CsGaCl3 (Pm-3m), started as Pm-3m | DFT (PBEsol) | Voigt-Reuss-Hill Poisson ratio ν_VRH 0.298 | speed of sound (longitudinal, polycrystalline) 3.885 km s⁻¹ | vt (polycrystal) 2.083 km s⁻¹ | Debye temperature (elastic) 232.6 K
HfZrO4 (P-4m2) | GW (G₀W₀@PBE) | computed smallest direct gap 5.985 eV
WPtNi6 (P4/mmm) | PET-OMat-S (machine-learned potential) | V/N 12.0 Å3/atom
GeF2O3S2 (P3121) | SevenNet-0 (machine-learned potential) (remark: doubtful: it includes the strain energy of another functional's geometry) | formation enthalpy -1.15 eV/atom
La6Mn2InGaS14 (P3), ferromagnetic | HSE06 hybrid DFT | magnetic moment per atom 0.42 μB per atom
CaZn2O3 (Immm), under 20 GPa | HSE06 hybrid DFT | computed smallest direct gap 4.133 eV
Sn2GeSiN4 (I-4) | r2SCAN meta-GGA | electronic density of states near the Fermi level (within about 0.2 eV) 0.054 states/eV per atom
IrPd2 (I4/mmm), under 12 GPa | r2SCAN meta-GGA | V/N 14.1 Å3/atom
LaScO2Se (Cmcm), +2.4% uniaxial strain along [100] | MACE-MPA-0 (machine-learned potential) | V/N 18.5 Å3/atom
Pb4SSe3 (C2/m) | DFT (PBEsol) | computed smallest direct gap 0.185 eV
Rb2LaReN4 (I-4) | r2SCAN meta-GGA | computed smallest direct gap 2.259 eV
SrCuO6I (P312) | r2SCAN meta-GGA | computed band gap Eg 0.00 eV
MgZn2Bi2 (P-3m1) | PET-OMAD-S (machine-learned potential) | formation enthalpy 0.03 eV/atom
CsY2H7 (Cmmm) | DFT (PBEsol) | V/N 16.4 Å3/atom
Ti2Co (I4/mmm), uniaxial strain ε = +2.4% along [110] | HSE06 hybrid DFT | computed band gap Eg 0.00 eV [measured: unstrained Ti2Co (Fd-3m): band gap 0 eV (a metal, no gap)]
Y4PtAl3 (Pmm2), biaxial ε∥ = -4.5%, (010) plane | r2SCAN meta-GGA | computed band gap Eg 0.00 eV